Relaxed structures from a DFT study of interstitial O near the interface of monoclinic ZrO2(001) on amorphous SiO2

They can include metastable forms and reference structures, such as a clean host or a free molecule. Learned potentials proposed many of the starting structures, and made any amorphous part.

A periodic cell (O179Si39Zr50, charge -1, net moment 1 μB), relaxed in HSE06:
268
Lattice="11.5549 0 0 0.1303 11.6515 0 0 0 26.6745" pbc="T T T"
O 0.51 4.133 0.104
O 2.875 8.72 0.147
O 7.988 8.902 0.124
O 3.456 11.428 0.111
O 10.577 1.858 0.162
O 1.164 6.821 0.238
O 6.216 4.188 0.363
O 9.684 5.364 0.543
O 0.57 9.39 0.541
O 2.77 2.306 0.557
O 7.484 0.277 0.672
Zr 5.729 11.492 0.692
O 5.444 7.084 0.83
Zr 3.522 6.83 1.016
Zr 10.06 9.08 1.008
Zr 0.778 2.256 1.285
Zr 7.815 4.515 1.294
Zr 4.761 3.223 1.442
Zr 9.172 0.791 1.45
Zr 0.112 5.645 1.622
Zr 2.412 10.193 1.598
Zr 6.846 8.051 1.701
O 1.186 0.326 1.826
O 3.645 4.931 1.804
O 8.364 2.706 1.86
O 5.89 9.81 1.913
O 10.709 7.42 2.049
O 5.482 1.473 2.407
O 10.176 10.786 2.447
O 7.773 6.218 2.5
O 0.889 3.821 2.593
O 3.287 8.447 2.62
O 8.675 8.73 2.75
O 10.898 1.758 2.796
O 1.708 6.322 2.839
O 3.88 11.053 2.818
O 6.339 4.04 2.879
O 8.178 0.566 3.33
O 3.541 2.879 3.276
O 10.388 5.166 3.258
O 1.239 9.826 3.311
O 5.917 7.652 3.534
Zr 0.202 0.01 3.714
Zr 7.189 2.316 3.747
Zr 2.63 4.657 3.752
Zr 9.556 7.034 3.758
Zr 4.864 9.431 3.79
Zr 3.986 1.068 4.065
Zr 8.725 10.391 4.134
Zr 10.929 3.391 4.205
Zr 6.351 5.744 4.212
Zr 1.772 8.007 4.172
O 1.938 0.791 4.454
O 4.348 5.426 4.519
O 6.704 10.111 4.495
O 8.918 3.063 4.551
O 11.308 7.604 4.61
O 5.878 1.336 5.07
O 10.606 10.652 5.086
O 1.291 3.671 5.152
O 8.256 5.986 5.154
O 3.647 8.325 5.199
O 11.24 1.476 5.392
O 6.657 3.801 5.434
O 9.032 8.444 5.416
O 4.416 10.803 5.385
O 2.084 6.117 5.454
O 3.602 2.062 5.947
O 10.562 4.428 6
O 1.355 9.043 5.956
O 8.333 11.395 5.964
O 5.986 6.645 6.092
Zr 1.592 1.739 6.348
Zr 6.324 11.038 6.342
Zr 8.532 4.08 6.404
Zr 3.947 6.397 6.432
Zr 10.93 8.67 6.404
Zr 9.966 0.41 6.757
Zr 5.34 2.768 6.757
Zr 0.765 5.094 6.841
Zr 7.747 7.397 6.834
Zr 3.117 9.726 6.789
O 6.768 9.186 7.136
O 2.148 11.527 7.078
O 9.035 2.247 7.172
O 4.394 4.566 7.187
O 11.41 6.902 7.29
O 6.225 1.056 7.684
O 10.941 10.354 7.684
O 1.641 3.377 7.767
O 8.614 5.699 7.808
O 4.01 8.019 7.803
O 0.103 1.278 8.007
O 7.074 3.639 8.034
O 4.823 10.586 7.964
O 2.466 5.943 8.089
O 9.431 8.237 8.085
O 2.009 9.37 8.548
O 8.875 0.075 8.56
O 4.299 2.453 8.584
O 11.226 4.733 8.668
O 6.701 7.083 8.723
Zr 1.094 11.201 8.942
Zr 7.966 1.884 8.951
Zr 3.341 4.238 9.041
Zr 5.704 8.869 8.987
Zr 10.303 6.556 9.142
Zr 4.72 0.596 9.316
Zr 0.155 2.916 9.441
Zr 9.447 9.909 9.402
Zr 7.144 5.245 9.486
Zr 2.494 7.61 9.505
O 2.714 0.259 9.692
O 7.448 9.595 9.762
O 9.71 2.44 9.91
O 5.128 4.927 9.91
O 0.524 7.136 9.983
O 11.329 10.215 10.243
O 6.616 0.847 10.271
O 2.029 3.199 10.372
O 9.009 5.401 10.431
O 4.429 7.803 10.422
O 5.18 10.295 10.538
O 0.472 0.982 10.624
O 7.396 3.303 10.563
O 2.851 5.63 10.697
O 9.773 7.949 10.793
O 4.338 1.596 11.105
O 2.105 8.877 11.15
O 9.036 11.007 11.185
O 11.335 3.88 11.31
Zr 2.336 1.208 11.602
Zr 9.277 3.626 11.638
O 6.74 6.164 11.573
Zr 7.106 10.523 11.647
Zr 4.733 5.944 11.703
Zr 6.159 2.203 11.823
Zr 0.104 8.284 11.791
Zr 3.869 9.522 11.923
Zr 10.837 11.596 11.903
Zr 1.586 4.6 12.125
O 2.981 11.188 12.336
O 7.567 8.819 12.417
O 5.023 3.856 12.515
Zr 8.449 7.081 12.478
O 1.46 6.941 12.681
O 9.68 1.626 12.839
O 11.074 9.881 12.758
O 7.244 0.659 12.872
O 2.605 2.886 12.941
O 4.025 7.766 13.032
O 7.67 3.057 13.062
O 9.402 4.958 13.123
O 5.439 10.585 13.09
O 0.64 0.617 13.259
O 3.296 5.459 13.32
O 10.54 7.083 13.255
O 4.862 1.58 13.635
Si 4.08 3.092 13.64
Si 8.281 1.679 13.671
O 0.443 4.801 13.685
Si 2.743 6.953 13.666
Si 10.634 5.585 13.987
Si 5.092 0.024 14.275
O 8.124 6.99 14.439
O 1.59 9.927 14.355
Si 0.802 11.369 14.593
O 4.055 3.619 15.093
O 2.366 7.536 15.129
O 3.928 11.279 15.107
O 10.873 11.047 15.212
O 8.206 1.612 15.276
O 6.422 11.639 15.334
O 10.432 5.324 15.569
Si 1.692 8.923 15.636
O 9.137 9.07 15.658
O 1.487 0.425 15.815
Si 8.312 7.674 15.882
O 0.175 8.739 16.147
Si 6.879 1.228 16.211
Si 10.478 9.786 16.171
O 5.772 2.338 16.342
Si 2.943 11.313 16.372
O 6.869 7.935 16.527
Si 4.811 3.805 16.553
O 4.195 5.423 16.692
O 2.566 9.758 16.727
O 6.289 4.495 16.834
O 9.106 6.847 17.049
Si 10.312 5.781 17.115
O 0.157 6.46 17.546
O 3.431 0.447 17.617
O 3.707 3.136 17.607
O 7.3 0.681 17.671
O 10.265 10.27 17.682
O 4.629 7.87 17.777
Si 6.169 8.36 17.906
Si 4.088 6.333 17.982
O 6.475 9.926 18.062
O 10.08 4.639 18.28
Si 3.184 1.866 18.393
O 2.581 6.406 18.519
O 1.593 1.908 18.726
Si 7.114 11.207 18.794
Si 1.048 6.501 18.887
O 4.982 5.688 19.182
Si 10.132 10.826 19.18
O 10.902 0.51 19.274
O 6.731 7.659 19.271
O 8.554 10.985 19.52
O 0.822 7.889 19.647
Si 0.457 1.549 19.817
O 4.003 1.801 19.777
Si 10.755 4.4 19.765
O 0.541 5.302 19.845
O 5.991 11.563 19.897
O 11.166 2.886 20.1
Si 6.125 6.384 20.054
O 10.739 9.796 20.268
O 7.325 5.369 20.382
O 1.834 10.139 20.535
Si 0.588 9.092 20.639
Si 4.831 0.821 20.728
O 9.767 4.824 20.978
O 1.198 0.961 21.16
O 5.423 6.783 21.482
O 5.82 1.707 21.642
Si 8.305 4.995 21.599
Si 2.218 11.312 21.597
O 3.819 11.627 21.562
O 5.213 4.196 22.123
O 0.517 8.592 22.183
O 7.742 3.597 22.26
Si 6.242 3.001 22.478
Si 5.04 5.724 22.634
O 8.299 6.217 22.699
O 1.731 10.732 23.066
O 3.561 5.854 23.223
Si 0.771 9.469 23.511
O 6.026 5.937 23.904
O 6.061 2.491 24.017
Si 7.444 6.668 24.013
O 10.911 9.962 24.097
O 7.201 8.239 24.304
O 10.179 0.734 24.462
O 11.318 3.016 24.531
O 1.718 4.701 24.483
O 8.378 10.48 24.579
O 3.525 1.471 24.695
Si 3.229 5.205 24.672
O 1.365 8.533 24.692
O 10.803 5.545 24.854
Si 9.889 10.88 24.911
Si 4.807 2.459 25.007
O 4.159 3.928 25.066
Si 0.326 4.396 25.168
Si 11.17 1.639 25.316
O 8.224 6.085 25.315
Si 7.357 9.478 25.355
O 1.115 1.086 25.761
O 3.445 6.252 25.83
Si 9.746 6.262 25.841
O 6.031 10.282 25.782
Si 2.751 1.11 26.076
O 10.195 7.772 26.098
Si 1.379 8.306 26.286
O 5.229 1.855 26.47
O 10.019 10.862 26.532

A periodic cell (O179Si39Zr50, charge -2), relaxed in HSE06:
268
Lattice="11.5549 0 0 0.1303 11.6515 0 0 0 26.6745" pbc="T T T"
O 0.545 4.141 0.097
O 2.875 8.73 0.141
O 8.009 8.905 0.125
O 3.474 11.434 0.109
O 10.591 1.87 0.156
O 1.166 6.832 0.239
O 6.227 4.195 0.341
O 2.78 2.315 0.541
O 0.577 9.409 0.54
O 7.502 0.301 0.641
O 9.733 5.369 0.569
Zr 5.751 11.502 0.672
O 5.439 7.108 0.849
Zr 3.514 6.846 1.045
Zr 10.07 9.099 1.022
Zr 0.791 2.273 1.29
Zr 7.817 4.542 1.281
Zr 9.18 0.814 1.449
Zr 4.771 3.234 1.424
Zr 0.128 5.66 1.634
Zr 2.42 10.207 1.603
Zr 6.849 8.076 1.71
O 1.203 0.349 1.826
O 8.381 2.737 1.846
O 3.656 4.939 1.792
O 5.903 9.846 1.909
O 10.726 7.445 2.055
O 5.488 1.487 2.377
O 10.182 10.81 2.441
O 7.781 6.243 2.489
O 0.897 3.843 2.586
O 3.297 8.475 2.622
O 10.909 1.779 2.796
O 1.741 6.351 2.824
O 8.685 8.757 2.753
O 3.879 11.069 2.827
O 6.349 4.064 2.857
O 3.545 2.898 3.25
O 8.181 0.594 3.31
O 10.409 5.199 3.272
O 1.236 9.849 3.302
O 5.936 7.694 3.539
Zr 0.212 0.037 3.725
Zr 7.204 2.351 3.74
Zr 2.648 4.683 3.751
Zr 9.573 7.07 3.774
Zr 4.876 9.469 3.804
Zr 3.99 1.097 4.056
Zr 8.734 10.426 4.145
Zr 10.94 3.419 4.214
Zr 6.366 5.774 4.214
Zr 1.78 8.039 4.186
O 1.942 0.805 4.456
O 4.359 5.476 4.489
O 6.713 10.153 4.494
O 8.928 3.078 4.555
O 11.319 7.641 4.619
O 5.885 1.383 5.049
O 1.298 3.716 5.131
O 10.614 10.695 5.092
O 8.27 6.031 5.151
O 3.654 8.373 5.2
O 11.255 1.518 5.408
O 6.672 3.852 5.406
O 2.092 6.164 5.437
O 9.046 8.496 5.417
O 4.431 10.846 5.396
O 3.6 2.111 5.895
O 10.564 4.469 5.991
O 1.363 9.101 5.952
O 8.34 11.454 5.953
O 5.994 6.686 6.082
Zr 1.605 1.777 6.357
Zr 8.536 4.113 6.411
Zr 3.95 6.45 6.429
Zr 10.934 8.727 6.422
Zr 6.335 11.083 6.354
Zr 5.338 2.812 6.729
Zr 9.962 0.46 6.792
Zr 0.767 5.14 6.836
Zr 7.748 7.45 6.847
Zr 3.122 9.773 6.812
O 4.376 4.604 7.123
O 6.786 9.249 7.135
O 2.187 11.592 7.118
O 9.057 2.305 7.205
O 11.422 6.957 7.293
O 6.223 1.102 7.671
O 1.622 3.421 7.721
O 10.941 10.403 7.702
O 8.616 5.738 7.809
O 4.01 8.066 7.802
O 0.106 1.306 8.037
O 7.062 3.676 8.002
O 4.832 10.62 7.989
O 2.466 5.992 8.062
O 9.437 8.287 8.089
O 4.249 2.485 8.482
O 1.994 9.414 8.548
O 8.854 0.122 8.566
O 11.217 4.778 8.653
O 6.718 7.164 8.698
Zr 7.929 1.939 8.991
Zr 3.345 4.291 9.006
Zr 5.726 8.944 9.021
Zr 1.115 11.256 8.996
Zr 10.32 6.613 9.147
Zr 4.717 0.67 9.314
Zr 0.122 2.952 9.441
Zr 9.453 9.969 9.441
Zr 7.158 5.298 9.469
Zr 2.511 7.67 9.516
O 2.728 0.235 9.767
O 5.131 5.044 9.785
O 7.454 9.655 9.785
O 9.679 2.438 9.958
O 0.546 7.168 9.997
O 6.574 0.925 10.283
O 1.976 3.314 10.292
O 11.348 10.276 10.276
O 9.032 5.478 10.45
O 4.442 7.916 10.408
O 7.378 3.412 10.541
O 2.876 5.72 10.645
O 5.208 10.371 10.637
O 0.51 1.056 10.688
O 9.814 8.022 10.775
O 4.262 1.808 10.928
O 2.128 8.938 11.178
O 9.051 11.062 11.205
O 11.273 3.928 11.281
O 6.77 6.285 11.47
Zr 9.209 3.67 11.64
Zr 4.766 6.049 11.618
Zr 2.413 1.272 11.672
Zr 7.111 10.574 11.717
Zr 0.136 8.352 11.802
Zr 6.03 2.274 11.914
Zr 10.72 0.015 11.963
Zr 1.495 4.696 12.005
Zr 3.908 9.57 12.02
O 5.087 4.172 12.391
Zr 8.491 7.117 12.43
O 7.685 8.866 12.412
O 3.155 11.28 12.437
O 1.484 6.925 12.627
O 2.523 3.09 12.82
O 11.078 9.925 12.793
O 7.153 0.676 12.872
O 9.656 1.562 12.957
O 7.689 3.06 13.035
O 4.025 7.693 13.017
O 9.387 4.994 13.139
O 10.566 7.108 13.215
O 0.784 0.528 13.262
O 3.277 5.372 13.281
O 5.531 10.322 13.296
O 4.734 2.03 13.35
Si 4.007 3.485 13.5
Si 2.75 6.866 13.626
Si 8.198 1.653 13.696
O 0.434 4.825 13.655
Si 10.643 5.617 13.971
O 1.723 9.621 14.235
O 8.129 7.011 14.41
Si 1.113 11.17 14.502
Si 5.602 10.859 14.859
O 4.046 3.786 15.058
O 2.367 7.262 15.14
O 7.967 1.573 15.267
O 11.241 10.967 15.291
O 5.108 0.72 15.395
O 2.115 0.078 15.526
O 7.062 10.958 15.502
O 10.483 5.398 15.572
Si 1.622 8.637 15.561
O 9.164 9.117 15.565
O 4.399 10.022 15.607
Si 8.33 7.739 15.824
O 11.614 8.455 15.867
Si 6.6 1.034 16.125
Si 10.57 9.697 16.064
Si 3.193 10.737 16.42
O 6.048 2.638 16.542
Si 4.641 3.385 16.502
O 6.888 7.96 16.501
O 2.276 9.428 16.807
O 9.111 6.914 17.019
Si 10.318 5.853 17.109
O 4.73 4.876 17.159
O 3.429 2.587 17.257
O 0.134 6.531 17.64
O 10.432 10.123 17.603
O 6.91 0.61 17.708
O 4.644 7.513 17.688
O 3.569 11.571 17.741
Si 6.098 8.226 17.865
Si 4.175 6.013 18.123
O 6.149 9.796 18.148
O 10.056 4.678 18.242
Si 3.066 1.411 18.268
O 2.581 5.994 18.317
O 1.482 1.444 18.625
Si 6.95 11.061 18.759
Si 1.132 6.363 18.887
Si 10.077 10.576 19.093
O 6.713 7.558 19.229
O 8.469 10.689 19.282
O 10.716 0.311 19.412
O 3.958 1.628 19.598
O 4.86 5.696 19.554
Si 10.74 4.316 19.693
O 1.177 7.721 19.745
Si 0.34 1.353 19.765
O 0.545 5.186 19.83
O 11.144 2.772 19.875
O 6.016 11.437 20.044
O 10.731 9.466 20.099
Si 6.152 6.4 20.187
O 7.361 5.369 20.419
O 1.761 10.125 20.511
Si 0.631 8.955 20.597
Si 4.777 0.761 20.675
O 9.78 4.681 20.957
O 1.095 0.923 21.163
O 5.671 1.785 21.543
O 3.741 11.629 21.541
Si 8.335 4.91 21.612
Si 2.148 11.29 21.581
O 5.603 6.881 21.654
O 5.245 4.27 22.149
O 7.728 3.51 22.22
O 0.503 8.544 22.168
Si 6.197 2.995 22.434
Si 5.104 5.776 22.726
O 8.347 6.098 22.755
O 1.698 10.697 23.051
O 3.607 5.923 23.261
Si 0.743 9.433 23.492
O 6.026 2.443 23.957
O 6.07 5.909 24.017
Si 7.499 6.625 24.055
O 10.883 9.94 24.064
O 7.279 8.211 24.3
O 10.203 0.73 24.453
O 11.347 3.016 24.529
O 1.732 4.72 24.455
O 8.379 10.491 24.574
O 3.509 1.467 24.682
Si 3.241 5.22 24.681
O 1.346 8.525 24.689
O 10.825 5.547 24.86
Si 9.896 10.88 24.903
Si 4.796 2.449 24.979
O 4.166 3.927 25.027
Si 0.353 4.399 25.166
Si 11.187 1.638 25.315
O 8.262 6.068 25.375
Si 7.382 9.465 25.35
O 1.123 1.071 25.757
O 6.047 10.257 25.772
O 3.448 6.237 25.863
Si 9.791 6.268 25.87
Si 2.755 1.109 26.075
O 10.222 7.783 26.103
Si 1.378 8.318 26.288
O 5.236 1.861 26.439
O 10.034 10.865 26.52

A periodic cell (O179Si39Zr50, charge +1, net moment 1 μB), relaxed in HSE06:
268
Lattice="11.5549 0 0 0.1303 11.6515 0 0 0 26.6745" pbc="T T T"
O 0.538 4.129 0.096
O 2.9 8.714 0.149
O 8.012 8.905 0.119
O 3.481 11.428 0.112
O 10.6 1.859 0.158
O 1.19 6.815 0.249
O 6.233 4.182 0.355
O 9.71 5.358 0.546
O 0.597 9.387 0.544
O 2.807 2.304 0.551
O 7.51 0.277 0.669
Zr 5.757 11.49 0.665
O 5.471 7.071 0.835
Zr 3.548 6.822 1.016
Zr 10.086 9.076 0.998
Zr 0.807 2.252 1.271
Zr 7.835 4.513 1.281
Zr 9.2 0.789 1.44
Zr 4.78 3.214 1.417
Zr 0.137 5.639 1.612
Zr 2.439 10.189 1.594
Zr 6.87 8.056 1.687
O 1.214 0.32 1.83
O 3.669 4.921 1.81
O 8.383 2.703 1.859
O 5.906 9.809 1.909
O 10.735 7.416 2.053
O 5.506 1.476 2.395
O 7.802 6.217 2.497
O 10.207 10.786 2.454
O 0.915 3.819 2.585
O 3.312 8.444 2.628
O 8.699 8.731 2.743
O 10.925 1.758 2.787
O 1.734 6.321 2.847
O 3.9 11.047 2.831
O 6.365 4.042 2.873
O 8.204 0.56 3.331
O 3.558 2.866 3.272
O 10.415 5.162 3.263
O 1.268 9.819 3.325
O 5.946 7.648 3.536
Zr 0.222 -0.001 3.699
Zr 7.211 2.309 3.727
Zr 2.656 4.647 3.736
Zr 9.578 7.028 3.74
Zr 4.888 9.421 3.784
Zr 4.01 1.063 4.05
Zr 8.749 10.385 4.12
Zr 10.95 3.384 4.184
Zr 6.377 5.74 4.191
Zr 1.798 8 4.169
O 1.963 0.78 4.461
O 8.94 3.06 4.547
O 4.374 5.42 4.52
O 6.726 10.11 4.495
O 11.334 7.606 4.614
O 5.9 1.319 5.069
O 1.308 3.652 5.147
O 10.631 10.631 5.094
O 8.276 5.972 5.153
O 3.674 8.307 5.21
O 11.258 1.461 5.38
O 6.676 3.786 5.433
O 9.045 8.431 5.407
O 4.436 10.779 5.405
O 2.106 6.098 5.461
O 3.627 2.053 5.952
O 10.584 4.418 6.003
O 1.392 9.016 6.002
O 8.358 11.379 5.97
O 6.012 6.631 6.095
Zr 1.617 1.73 6.319
Zr 6.352 11.029 6.332
Zr 8.554 4.076 6.383
Zr 3.979 6.386 6.411
Zr 10.951 8.667 6.383
Zr 9.989 0.407 6.734
Zr 5.371 2.751 6.737
Zr 0.782 5.084 6.815
Zr 7.77 7.388 6.811
Zr 3.158 9.711 6.792
O 6.773 9.166 7.137
O 2.168 11.502 7.088
O 9.054 2.242 7.166
O 4.418 4.551 7.192
O 11.432 6.893 7.289
O 6.258 1.049 7.692
O 10.978 10.354 7.697
O 1.668 3.378 7.759
O 8.634 5.699 7.812
O 4.035 8 7.819
O 0.131 1.284 7.985
O 7.098 3.638 8.042
O 4.854 10.58 7.989
O 2.493 5.937 8.097
O 9.455 8.239 8.061
O 8.915 0.085 8.557
O 4.33 2.436 8.587
O 11.256 4.733 8.681
O 6.716 7.075 8.743
O 2.078 9.364 8.651
Zr 7.999 1.884 8.938
Zr 1.12 11.197 8.911
Zr 3.371 4.205 9.009
Zr 5.731 8.856 8.979
Zr 10.33 6.556 9.112
Zr 4.764 0.593 9.313
Zr 0.178 2.902 9.399
Zr 9.471 9.905 9.361
Zr 7.168 5.234 9.467
Zr 2.51 7.547 9.469
O 2.757 0.243 9.692
O 7.476 9.625 9.726
O 9.736 2.463 9.901
O 5.138 4.918 9.936
O 0.532 7.163 9.987
O 6.649 0.854 10.289
O 2.065 3.139 10.347
O 11.372 10.171 10.261
O 9.025 5.418 10.441
O 4.415 7.789 10.473
O 0.507 0.959 10.571
O 7.42 3.311 10.584
O 5.231 10.277 10.572
O 2.834 5.594 10.704
O 9.739 7.982 10.758
O 4.379 1.594 11.131
O 9.07 11.022 11.149
O 11.386 3.839 11.325
O 2.11 8.829 11.259
Zr 2.368 1.155 11.561
Zr 9.319 3.658 11.628
O 6.746 6.151 11.598
Zr 7.163 10.55 11.612
Zr 4.757 5.952 11.698
Zr 6.201 2.223 11.833
Zr 11.565 8.396 11.753
Zr 10.859 11.636 11.853
Zr 1.643 4.504 12.048
Zr 4.017 9.518 12.005
O 3.037 11.129 12.319
Zr 8.444 7.097 12.446
O 7.546 8.818 12.376
O 5.027 3.857 12.604
O 1.584 7.34 12.658
O 9.748 1.66 12.761
O 11.033 9.956 12.785
O 7.298 0.671 12.875
O 2.601 2.842 12.926
O 7.729 3.061 13.099
O 9.496 4.984 13.122
O 4.157 7.779 13.135
O 5.529 10.599 13.142
O 0.698 0.604 13.194
O 10.548 7.179 13.214
O 3.245 5.516 13.299
Si 8.378 1.669 13.625
Si 4.061 3.031 13.635
O 0.582 5.095 13.575
O 4.859 1.564 13.665
Si 2.812 7.03 13.701
Si 10.7 5.695 13.953
Si 5.13 0.037 14.314
O 1.602 9.91 14.348
O 8.146 7.024 14.418
Si 0.827 11.363 14.539
O 3.896 3.456 15.135
O 4.004 11.168 15.132
O 8.47 1.48 15.225
O 2.37 7.527 15.177
O 10.911 11.084 15.2
O 6.275 0.213 15.415
O 10.567 5.419 15.54
Si 1.667 8.925 15.646
O 1.556 0.451 15.713
O 9.124 9.126 15.674
Si 8.321 7.712 15.86
O 0.144 8.762 16.14
Si 7.179 1.273 16.214
O 6.586 2.825 16.227
Si 10.477 9.845 16.169
Si 2.948 11.295 16.337
O 6.871 7.952 16.51
Si 4.214 3.755 16.669
O 4.357 5.349 16.745
O 2.522 9.771 16.743
O 9.093 6.838 17.004
Si 10.348 5.832 17.097
O 5.518 2.869 17.184
O 3.417 0.493 17.552
O 3.045 3.162 17.599
O 0.125 6.578 17.615
O 7.359 0.72 17.703
O 4.6 7.863 17.678
O 10.264 10.394 17.659
Si 6.123 8.421 17.849
O 6.328 10.009 17.933
Si 4.113 6.351 17.997
O 10.114 4.651 18.218
Si 2.906 1.769 18.419
O 2.577 6.277 18.387
O 1.363 1.525 18.775
Si 7.029 11.204 18.762
Si 1.084 6.486 18.904
O 5.021 5.751 19.187
Si 10.017 10.704 19.22
O 6.657 7.793 19.256
O 8.416 10.777 19.489
O 10.63 0.428 19.595
O 3.864 1.868 19.7
Si 10.749 4.4 19.725
O 1.068 7.844 19.735
O 0.564 5.261 19.814
O 5.888 11.636 19.809
Si 0.265 1.446 19.961
O 11.108 2.876 20.062
Si 6.133 6.502 20.078
O 10.68 9.55 20.137
O 7.358 5.512 20.355
O 1.705 10.23 20.535
Si 0.582 9.055 20.639
Si 4.73 0.897 20.657
O 9.763 4.861 20.919
O 1.067 0.995 21.314
O 3.604 0.047 21.501
O 5.733 1.798 21.529
O 5.414 6.869 21.494
Si 8.312 5.038 21.566
Si 2.143 11.348 21.638
O 5.205 4.274 22.074
O 7.713 3.627 22.159
O 0.494 8.598 22.19
Si 6.208 3.05 22.406
Si 5.042 5.785 22.637
O 8.33 6.218 22.704
O 1.752 10.704 23.099
O 3.569 5.904 23.234
Si 0.776 9.448 23.53
O 6.046 2.496 23.931
O 6.048 5.957 23.893
Si 7.473 6.671 24.017
O 10.924 9.947 24.121
O 7.24 8.243 24.296
O 10.21 0.73 24.459
O 11.341 3.015 24.522
O 1.736 4.704 24.47
O 8.396 10.496 24.582
O 3.538 1.464 24.677
Si 3.245 5.208 24.665
O 1.378 8.502 24.695
O 10.823 5.543 24.852
Si 9.908 10.885 24.919
Si 4.823 2.455 24.966
O 4.18 3.927 25.03
Si 0.348 4.394 25.158
Si 11.194 1.642 25.311
O 8.242 6.081 25.323
Si 7.384 9.48 25.347
O 1.14 1.095 25.772
O 3.467 6.232 25.843
Si 9.768 6.255 25.841
O 6.051 10.274 25.773
Si 2.78 1.108 26.067
O 10.217 7.764 26.106
Si 1.404 8.297 26.29
O 5.261 1.853 26.428
O 10.04 10.867 26.541
